First-principles data

Crystal & Symmetry & System & Functional & Remark & Result \\
\hline
S2 Sn1 & - & two-dimensional crystal, -2.4% biaxial strain in its plane & LDA & - & electron affinity 5.26 eV \\
Ir1 Ni6 Pt1 & P4/mmm & on the lattice of Rh6IrPt & r2SCAN & - & total magnetic moment per atom 0.84 μB/atom \\
Fe4Pt & I4/m & spins 120° spiral & PBEsol & - & average nearest-neighbor distance 2.476 Å \\
Al1 Hf1 Ni6 & Amm2 & - & PBEsol & - & E$_{form}$ -0.48 eV per atom \\
C1 P1 Ta3 & Cmcm & - & SevenNet-l3i5 (machine-learned potential) & - & atomic volume 14.3 Å3/atom \\
N1 O1 Zr4 & I4$_{1}$md & -3% uniaxial strain along [001] & HSE06 & doubtful: the average over energy may be far from the value at the Fermi level itself, and can even change the other way & mean density of states in a window of roughly ±0.4 eV centred on E$_{F}$ 0.345 states/eV per atom \\
Ba3 Nd1 Zn4 & P4/mmm & - & PBEsol & - & total magnetic moment per atom 0.47 μB/atom \\
Pd4Pt4Si3Ge & I4mm & - & HISS & - & mean density of states in a window of roughly ±0.4 eV centred on E$_{F}$ 0.151 states/eV per atom \\
UIn & P4/mmm & - & PET-OMat-S (machine-learned potential) & - & C$_{44}$ 68.05 GPa; Poisson's ratio (Hill) 0.197; polycrystalline longitudinal sound velocity 3.134 km/s; shear sound speed (polycrystalline) 1.925 km/s; θ$_{D}$ from the mean sound velocity 222.2 K \\
Ag4 Al1 Au4 & Cm & -1% biaxial strain in the (001) plane & r2SCAN & - & atomic volume 17.0 Å3/atom \\
C1 Fe1 La1 N1 & P4/nmm & at 10 GPa & PET-OMat-S (machine-learned potential) & - & atomic volume 11.6 Å3/atom \\
F4 Pt1 & I4$_{1}$md & +0.75% uniaxial strain along [110] & PBEsol & - & calculated band gap E$_{g}$ 1.33 eV \\
Co6 Fe2 Ni1 Sc3 & R$\bar{3}$m & - & PET-OMat-S (machine-learned potential) & without LO-TO splitting & ω$_{max}$(Γ) 322 1/cm \\
Pd3 Si4 Y2 Zn1 & P$\bar{4}$m2 & - & PBEsol & without LO-TO splitting & ω$_{max}$(Γ) 382 1/cm \\
C3 Y4 & I$\bar{4}$3d & at 3 GPa & GW (G0W0@HSE06) & - & calculated minimum vertical band gap 0.946 eV \\
Mn1 O6 Pb1 W1 & P312 & spins up-up-down-down & LDA+U & - & total magnetic moment per atom 0.00 μB/atom \\